DFT results

r2SCAN meta-GGA gives the recoil ejection of SiCl from the surface of (111) face of silicon with one chlorine atom bonded to each outermost atom (SiCl with 3 Si-Si bonds to the surface given a translational kick straight out along the normal, its Si starting 2.06 Å under the highest atom, in a 1.15 nm² cell at 0 K) (remark: Bader's method divides the host's own bonds unreliably) a q(Si) of the kicked atom (Bader partitioning, before recoil) of 0.76 e and a mean partial charge from Bader analysis on the silicon attached to it before momentum transfer of 0.01 e.